Computed values

* TiNb5W2Co4 [I4/mmm]: optB88-vdW (remark: doubtful: the result may owe much to the strain of another method's geometry) magnetic moment 0.4 μB/atom
* tetragonal Hf3Te2 [I4/mmm], isolated sheet, 2 layers thick: rVV10 WF 4.2 eV
* Ba2OFAt [C2/m], neutral Ba vacancy (3-fold site), 30-atom cell, from the pure elements: DFT-PBEsol E_form 7.7 eV
* (010) orthorhombic AlIn2Sb3 surface [Imm2], thickness t = 20.3 Å: HSE06@PBE computed Eg^dir 1.143 eV